- ZrTiZnGa (space group I-4m2): AM05 (remark: doubtful: it includes the strain energy of another functional's geometry) ΔHf -0.40 eV/atom
- monoclinic Ta2V4FeIr (space group Pm): DFT (PBEsol) ΔHf -0.29 eV/atom